Simulation summary

Sn₂Si in Imm2, No. 44
functional: r2SCAN meta-GGA
ρ: 4.958 g/cm^3
⟨dNN⟩: 2.638 Å
lattice constant a: 4.371 Å
unit-cell edge length b: 13.12 Å
length of lattice vector c: 6.201 Å
mean distance between the tin site and the 4 closest atoms: 2.715 Å

MoSb in P6̄m2, No. 187
functional: DFT (PBEsol)
ρ: 9.386 g/cm^3
⟨dNN⟩: 2.710 Å
lattice constant a: 3.525 Å
length of lattice vector c: 3.580 Å
mean distance between the antimony site and the 6 closest atoms: 2.710 Å

Sr₂ZrPbO₆ in P4/m, No. 83
functional: DFT (PBEsol)
ρ: 6.651 g/cm^3
⟨dNN⟩: 2.194 Å
lattice constant a: 5.792 Å
length of lattice vector c: 4.240 Å
mean distance between the lead site and the 6 closest atoms: 2.144 Å

B₂AlN₃ in P3m1, No. 156
functional: DFT (PBEsol)
ρ: 3.402 g/cm^3
⟨dNN⟩: 1.611 Å
lattice constant a: 2.738 Å
length of lattice vector c: 13.62 Å
mean distance between the boron site and the 4 closest atoms: 1.637 Å

Sn2CSi in P21/m
functional: r2SCAN meta-GGA
ρ: 5.410 g/cm^3
⟨dNN⟩: 2.068 Å
lattice constant a: 6.790 Å
unit-cell edge length b: 3.878 Å
length of lattice vector c: 6.841 Å
cell angle beta (conventional cell): 109.0 degrees

BaNbPt4 in F-43m
functional: DFT (PBEsol)
ρ: 15.13 g/cm^3
⟨dNN⟩: 2.845 Å
lattice constant a: 7.626 Å
mean distance between the niobium site and the 16 closest atoms: 3.196 Å

InAlP₂ in P6̄m2, No. 187
functional: DFT (PBEsol)
ρ: 3.827 g/cm^3
⟨dNN⟩: 2.457 Å
lattice constant a: 4.256 Å
length of lattice vector c: 5.636 Å
d_avg (P site to first-shell neighbours): 2.864 Å

WRuN₂ in P3m1, No. 156
functional: DFT (PBEsol)
ρ: 11.66 g/cm^3
⟨dNN⟩: 2.004 Å
lattice constant a: 2.836 Å
length of lattice vector c: 6.398 Å
mean distance between the ruthenium site and the 4 closest atoms: 1.991 Å

TaVSe₅ in Pm, No. 6, external pressure of 2 GPa
functional: DFT (PBE)
ρ: 6.177 g/cm^3
⟨dNN⟩: 2.432 Å
minimum distance from V to its nearest neighbors: 2.360 Å
distance from vanadium to the furthest atom in its first coordination sphere: 2.879 Å
volumetric strain: -10.61 %

Mo₂MnB₂ in P4/mbm, No. 127
functional: DFT (PBEsol)
remark: not the ground state
ρ: 8.609 g/cm^3
⟨dNN⟩: 2.126 Å
lattice constant a: 5.745 Å
length of lattice vector c: 3.137 Å
mean distance between the molybdenum site and the 6 closest atoms: 2.319 Å

NiCu₈Al₃ in I4̄m2, No. 119
functional: DFT (PBEsol)
ρ: 7.559 g/cm^3
⟨dNN⟩: 2.541 Å
lattice constant a: 3.632 Å
length of lattice vector c: 21.59 Å
d_avg (Al site to first-shell neighbours): 2.672 Å

Na₃VO₄ in I4̄2m, No. 121
functional: r2SCAN meta-GGA
ρ: 2.593 g/cm^3
⟨dNN⟩: 1.933 Å
lattice constant a: 4.987 Å
length of lattice vector c: 9.469 Å
mean distance between the sodium site and the 4 closest atoms: 2.292 Å
measured: Na3VO4 (cubic): density = 2.722 g/cm³

Mg₃SeTe₂ in P3m1, No. 156
functional: r2SCAN meta-GGA
ρ: 3.625 g/cm^3
⟨dNN⟩: 2.679 Å
lattice constant a: 4.452 Å
length of lattice vector c: 21.73 Å
mean distance between the magnesium site and the 4 closest atoms: 2.726 Å

BaSrHfTiO₆ in F4̄3m, No. 216, (110) biaxial strain, ε = +2.4%
functional: DFT (PBE)
ρ: 6.494 g/cm^3
⟨dNN⟩: 2.146 Å
minimum distance from O to its nearest neighbors: 1.918 Å
distance from oxygen to the furthest atom in its first coordination sphere: 2.243 Å
lattice strain Δd/d0 of the (110) planes: -1.571 %

CdZnGa₄O₈ in F4̄3m, No. 216
functional: DFT (PBEsol)
ρ: 6.337 g/cm^3
⟨dNN⟩: 2.003 Å
lattice constant a: 8.494 Å
mean distance between the gallium site and the 6 closest atoms: 2.007 Å

InB₃N₄ in Pmm2, No. 25
functional: rev-vdW-DF2
ρ: 3.698 g/cm^3
⟨dNN⟩: 1.526 Å
lattice constant a: 2.690 Å
unit-cell edge length b: 6.613 Å
length of lattice vector c: 5.131 Å
mean distance between the indium site and the 3 closest atoms: 1.889 Å